Compound & Symmetry & Functional & max-to-min anisotropy ratio of the phonon thermal conductivity at 300 K from r²SCAN BTE calculations & Lattice thermal conductivity along the least conductive direction at 300 K (BTE, r2SCAN) [W/m·K] & r2SCAN BTE mode-averaged phonon linewidth normalized by frequency at 300 K [%] & Maximum directional lattice thermal conductivity at 300 K from the Boltzmann transport equation with r2SCAN [W/m·K] & Mean free path above which phonons carry half of the heat at 300 K (Boltzmann transport, r²SCAN) [nm] & Isotropic average of the lattice thermal conductivity tensor at 300 K without isotopic disorder (phonon Boltzmann equation, r2SCAN meta-GGA) [W/m·K] \\
\hline
Zn2TiON2 & Cmc21 & r²SCAN & 1.62 & 5.40 & 2.0 & 8.76 & 42.1 & 6.76 \\
SrZn2P2 & P-3m1 & r²SCAN & 1.50 & 5.94 & 2.1 & 8.93 & 52.1 & 8.34 \\